Computed values

compound & space group & system & functional & remark & result \\
\hline
Ga$_6$Sn(101) & No. 125 & 11.8 Å film & mBEEF & doubtful & mean density of states in a window of roughly ±0.2 eV centred on E$_F$ 0.365 states/eV per atom \\
Au$_3$SbBi$_2$ & - & slab model of the (100) surface, about 14 Å thick ({11-20} on the underlying hexagonal axes) & DFT (r2SCAN) & - & mean density of states in a window of roughly ±0.2 eV centred on E$_F$ 0.410 states/eV per atom \\
Ba$_2$Pt$_6$AlP(11$\bar{2}$0) & No. 166 & 13.1 Å film & WC & - & mean density of states in a window of roughly ±0.2 eV centred on E$_F$ 0.474 states/eV per atom \\
RuNi$_3$Al$_4$(110) & No. 123 & 6.2 Å film & r2SCAN+rVV10 & - & mean density of states in a window of roughly ±0.2 eV centred on E$_F$ 0.421 states/eV per atom \\
Mg$_2$Rh(110) & No. 63 & 12.4 Å film & r2SCAN+rVV10 & - & mean density of states in a window of roughly ±0.2 eV centred on E$_F$ 0.378 states/eV per atom \\
Ba$_2$MgAu & No. 123 & - & DFT (r2SCAN) & - & mean density of states in a window of roughly ±0.2 eV centred on E$_F$ 1.061 states/eV per atom \\
PtPd$_3$Ni$_4$(100) & No. 139 & 5.7 Å film & DFT (r2SCAN) & - & mean density of states in a window of roughly ±0.2 eV centred on E$_F$ 0.900 states/eV per atom; spin polarisation near the Fermi level -69.84 %; largest atomic spin magnetic moment 1.214 Bohr magnetons \\
La$_3$Rh$_2$AgIn$_3$(10$\bar{1}$0) & No. 189 & 13.1 Å film & DFT (PBEsol) & - & mean density of states in a window of roughly ±0.2 eV centred on E$_F$ 0.651 states/eV per atom \\
Hf3Te2 & I4/mmm & sheet, 1 layer & vdW-DF3-opt2 & - & mean density of states in a window of roughly ±0.2 eV centred on E$_F$ 0.596 states/eV per atom \\
ScAu(110) & No. 221 & 4.7 Å film & r2SCAN+SOC & - & mean density of states in a window of roughly ±0.2 eV centred on E$_F$ 0.802 states/eV per atom \\
RuPt(11$\bar{2}$0) & No. 187 & 5.5 Å film & WC & - & mean density of states in a window of roughly ±0.2 eV centred on E$_F$ 1.688 states/eV per atom \\
V2CrB6 & P6/mmm & (10-10) surface, 13.3 Å film & DFT (PBEsol) & - & mean density of states in a window of roughly ±0.2 eV centred on E$_F$ 0.506 states/eV per atom; spin polarisation near the Fermi level 4.92 %; largest atomic spin magnetic moment 1.070 Bohr magnetons \\
Nb2Co & I4/mcm & (101) surface, 7.7 Å film & DFT (PBEsol) & - & mean density of states in a window of roughly ±0.2 eV centred on E$_F$ 1.216 states/eV per atom \\
Hf$_2$CoGe$_2$(100) & No. 127 & 9.3 Å film & HSEsol & - & mean density of states in a window of roughly ±0.2 eV centred on E$_F$ 0.273 states/eV per atom \\
CaCo$_2$Sn$_2$(100) & No. 139 & 8.3 Å film & DFT (PBEsol) & - & mean density of states in a window of roughly ±0.2 eV centred on E$_F$ 0.976 states/eV per atom; spin polarisation near the Fermi level -32.64 %; largest atomic spin magnetic moment 1.318 Bohr magnetons \\
TaPt$_2$(001) & No. 63 & 11.8 Å film & r2SCAN+rVV10 & - & mean density of states in a window of roughly ±0.2 eV centred on E$_F$ 0.461 states/eV per atom \\
CaMgLa$_2$ & No. 99 & - & BEEF-vdW & - & mean density of states in a window of roughly ±0.2 eV centred on E$_F$ 1.299 states/eV per atom; ⟨v$_F$⟩ 2.628 10⁵ m/s \\
ordered V$_2$Ge$_{0.5}$Si$_{0.5}$N(11$\bar{2}$0) & No. 187 & 7.3 Å film & DFT (LDA) & - & mean density of states in a window of roughly ±0.2 eV centred on E$_F$ 0.866 states/eV per atom \\
La2RhAs2 & P63/mmc & (11-20) surface, 8.5 Å film & r2SCAN+SOC & - & mean density of states in a window of roughly ±0.2 eV centred on E$_F$ 0.676 states/eV per atom \\
Ru$_5$Ni$_3$(11$\bar{2}$0) & No. 156 & 6.6 Å film & hybrid DFT (HSE06) & - & mean density of states in a window of roughly ±0.2 eV centred on E$_F$ 0.770 states/eV per atom \\
Nb$_2$WS$_5$Se & No. 8 & nanosheet, 1 layer & r2SCAN+D3(BJ) & - & mean density of states in a window of roughly ±0.2 eV centred on E$_F$ 0.625 states/eV per atom \\
Ti$_6$BP$_2$(10$\bar{1}$0) & No. 189 & 11.3 Å film & hybrid DFT (HSE06) & - & mean density of states in a window of roughly ±0.2 eV centred on E$_F$ 0.541 states/eV per atom \\
Pd$_4$Au$_5$ & - & slab model of the (100) surface, about 8 Å thick ({110} on the underlying cubic axes), with Ag for the outermost Au & MGGAC & - & mean density of states in a window of roughly ±0.2 eV centred on E$_F$ 0.651 states/eV per atom \\
Rh$_4$Zn$_3$Sb(100) & No. 139 & 4.3 Å film & DFT (PBEsol) & - & mean density of states in a window of roughly ±0.2 eV centred on E$_F$ 0.803 states/eV per atom \\
Ba2Sr3Pd & Immm & (100) surface, 8.8 Å film & rev-vdW-DF2 & - & mean density of states in a window of roughly ±0.2 eV centred on E$_F$ 0.848 states/eV per atom \\
Ni$_3$GeSi$_2$ & - & slab model of the (001) surface, about 8 Å thick ({101} on the underlying tetragonal axes), with Co for the outermost Ni & HSE12s & - & mean density of states in a window of roughly ±0.2 eV centred on E$_F$ 0.375 states/eV per atom; spin polarisation near the Fermi level -4.10 %; largest atomic spin magnetic moment 1.911 Bohr magnetons \\
Cs$_2$RbNbOF$_5$ & No. 107 & - & r2SCAN+D3(BJ)-ATM & doubtful: the average over energy may be far from the value at the Fermi level itself, and can even change the other way & mean density of states in a window of roughly ±0.2 eV centred on E$_F$ 0.551 states/eV per atom \\
IrBi2 & C2/m & (001) surface, 5.8 Å film & vdW-DF-C09 & doubtful: the cells may differ in a second way, such as a distortion that only some of them made, so their differences needn't come from the stated change & mean density of states in a window of roughly ±0.2 eV centred on E$_F$ 0.679 states/eV per atom \\
GaSnTe & No. 166 & nanosheet, 1 layer & vdW-DF3-opt1 & - & mean density of states in a window of roughly ±0.2 eV centred on E$_F$ 0.143 states/eV per atom \\
IrRh$_2$Zn & No. 139 & - & LDA (VWN) & - & mean density of states in a window of roughly ±0.2 eV centred on E$_F$ 0.757 states/eV per atom; ⟨v$_F$⟩ 3.498 10⁵ m/s \\
La$_5$NiTe$_2$(100) & No. 55 & 8.1 Å film & DFT (PBEsol) & - & mean density of states in a window of roughly ±0.2 eV centred on E$_F$ 1.409 states/eV per atom \\
Fe3Co2Ni & P4mm & - & DFT (r2SCAN) & - & mean density of states in a window of roughly ±0.2 eV centred on E$_F$ 0.814 states/eV per atom; spin polarisation near the Fermi level -70.19 %; largest atomic spin magnetic moment 2.789 Bohr magnetons \\